Calculated properties

Compound & Space group & System & Theory & Remark & Result \\
\hline
ε-Ag3Sn & Pmmn & (100) surface, 7.2 Å film & DFT (r2SCAN) & doubtful: it includes the strain energy of another functional's geometry & surface energy σ 0.67 J/m^2 \\
Mg2Zn2S3Se & P3m1 & Cl substituting for Se, under +1.6% of biaxial strain in the (0001) plane (on the ordered crystal's own axes), 1 in 4 & PET-OMat-S (machine-learned potential) & - & substitutional energy 0.44 eV \\
CoFe(11-20) surface & R-3m & 7.6 Å slab & DFT-PBE & - & mean nearest-neighbour distance 2.423 angstrom; distance between the top and bottom atomic planes of the slab 6.339 angstrom; minimum interatomic distance 2.366 angstrom \\
Zr2S3Se & P3m1 & neutral Se-on-S antisite (site 3 of 3), 54-atom cell & HSE03 & - & calculated largest gap near EF 0.885 eV; calculated HOMO-LUMO gap 0.885 eV \\